Simulation summary

Zr6Fe2Pd (space group Immm); DFT (r2SCAN); shortest Fe–Fe bond length: 2.18 Å; nearest-neighbour bond length d(Zr–Fe): 2.55 Å; nearest-neighbour bond length d(Zr–Pd): 2.80 Å
Zr3NiPtAuAl3 (space group P-6, No. 174); DFT (r2SCAN); nearest-neighbour bond length d(Ni–Al): 2.54 Å; nearest-neighbour bond length d(Pt–Al): 2.63 Å; nearest-neighbour bond length d(Au–Al): 2.65 Å; nearest-neighbour bond length d(Zr–Ni): 2.72 Å
SrAu3In4 (space group P4/mmm, No. 123); DFT (r2SCAN); shortest Au–Au bond length: 2.71 Å; nearest-neighbour bond length d(Au–In): 2.82 Å; nearest-neighbour bond length d(Sr–Au): 3.50 Å
NaCuIrBr6 (space group P-31c, No. 163); r2SCAN+rVV10; nearest-neighbour bond length d(Ir–Br): 2.48 Å; nearest-neighbour bond length d(Cu–Br): 2.57 Å; nearest-neighbour bond length d(Na–Br): 2.91 Å
CuAlI2Cl2 (space group C2, No. 5); r2SCAN+rVV10; nearest-neighbour bond length d(Al–Cl): 2.17 Å; nearest-neighbour bond length d(Cu–Cl): 2.37 Å; nearest-neighbour bond length d(Al–I): 2.54 Å
Ir2CrAl (space group P4/mmm); DFT (r2SCAN); nearest-neighbour bond length d(Ir–Al): 2.58 Å; nearest-neighbour bond length d(Ir–Cr): 2.66 Å
Ir6Al2B (space group Fm-3m); DFT (r2SCAN); nearest-neighbour bond length d(Ir–B): 2.03 Å; nearest-neighbour bond length d(Ir–Al): 2.78 Å
PbAl2Se2S2 (space group Cccm, No. 66); r2SCAN+rVV10; nearest-neighbour bond length d(Al–S): 2.24 Å; nearest-neighbour bond length d(Al–Se): 2.40 Å; nearest-neighbour bond length d(Pb–Se): 3.16 Å